revPBE+D3(BJ) predicts that Sb2STe2 [C2/m, #12] (remark: doubtful: it includes the strain energy of another functional's geometry) has an E_f of -0.12 eV/atom.

r2SCAN+SOC predicts that PtPdGeSi [Pmc21] (remark: doubtful: it includes the strain energy of another functional's geometry) has an E_f of -0.50 eV/atom.

MACE-MPA-0 (machine-learned potential) predicts that Al5Sb3PAs [P1, #1] has an E_f of -0.29 eV/atom.

GGA-PBEsol predicts that KO3Cl phase II [R3m, #160] has an E_f of -0.84 eV/atom. Measurements on KO3Cl (monoclinic, P21/m) find a formation enthalpy of -93.5 kcal/mol (298 K).

r2SCAN+SOC predicts that PtPdSi2 [Pmc2_1, #26] has an E_f of -0.59 eV/atom.

r²SCAN gives Cu2HfZr3 [Cm, #8] (remark: doubtful: it includes the strain energy of another functional's geometry) an E_f of -0.08 eV/atom.

GGA-PBE gives TiTa2NbO8 [C2/m] an E_f of -2.71 eV/atom.

TPSS gives CoCu5S8 [R-3m, #166] (remark: doubtful: it includes the strain energy of another functional's geometry) an E_f of -0.06 eV/atom.

r²SCAN gives TaAsO5 [P4/nmm] (remark: doubtful: it includes the strain energy of another functional's geometry) an E_f of -2.22 eV/atom.

PBEsol+D3(BJ) predicts that an ultrathin sheet of In8Te2Se5S [Pm, #6] (1L) (remark: doubtful: it includes the strain energy of another functional's geometry) has an E_f of -0.31 eV/atom.

WC gives paraelectric lithium tantalate an E_f of -2.92 eV/atom. Experiment gives LiTaO3 (hexagonal, R3c) a formation enthalpy of -1419.2 kJ/mol (298 K).

PET-OMAD-S+D3(BJ) (machine-learned potential) gives a sheet of Ga2TeSe an E_f of -0.28 eV/atom.

PET-OMat-S+D3(BJ) (machine-learned potential) gives sodium thioarsenate [P-42_1c, #114] an E_f of -0.89 eV/atom.

r²SCAN gives Si2CSn [Cm, #8] an E_f of 0.35 eV/atom.

r²SCAN predicts that an ultrathin sheet of Al3Se2S has an E_f of -0.89 eV/atom.

GGA-PBE gives rhombohedral nickel subsulfide (remark: doubtful: it includes the strain energy of another functional's geometry) an E_f of -0.38 eV/atom. As measured, it has a formation enthalpy of -51.6 kcal/mol, or -0.448 eV/atom (298 K).

PET-OMat-S (machine-learned potential) gives GaAl5PSb3As2 [Pm, #6] an E_f of -0.28 eV/atom.

PBE+D3(BJ) predicts that 2H-niobium disulfide has an E_f of -1.16 eV/atom. Experiment gives NbS2 (phase not stated) a formation enthalpy of -356 kJ/mol (298.15 K).

GGA-PBE predicts that TiNbRu2 [Fm-3m, #225] has an E_f of -0.47 eV/atom.

GGA-PBEsol predicts that PtS2 [Pa-3] has an E_f of -0.22 eV/atom. In the lab, PtS2 (P-3m1) shows a formation enthalpy of -108.8 kJ/mol.

MS2 predicts that tetragonal stannous fluoride (remark: doubtful: it includes the strain energy of another functional's geometry) has an E_f of -2.22 eV/atom. When SnF2 (monoclinic, C2/c) is measured, the formation enthalpy is -649 kJ/mol, or -2.24 eV/atom.

GGA-PBE gives Sr3CdIrO6 [R-3c, #167] (remark: doubtful: it includes the strain energy of another functional's geometry) an E_f of -2.08 eV/atom.

PBE+D3(BJ) gives W3MoSe4Te3S [Pm, #6] an E_f of -0.45 eV/atom.

PET-OMat-S (machine-learned potential) predicts that SnSiC2 [P6_3mc, #186] has an E_f of 0.40 eV/atom.